First-principles data

* trigonal Bi1 Li1 O6 W1 [P312]: DFT-HSE06 calculated band gap 2.25 eV
* ScGa(PO4)2 [I-4m2]: DFT-HSE06 calculated band gap 5.22 eV
* rhombohedral potassium iodate [R3c]: G0W0 with spin-orbit coupling calculated band gap 5.11 eV; vs observed: KIO3 (P1): optical gap = 4.02 eV (single crystal, 298 K, optical absorption edge)
* Na2BaSnTe4 [I-42m]: DFT-HSE06 calculated band gap 1.13 eV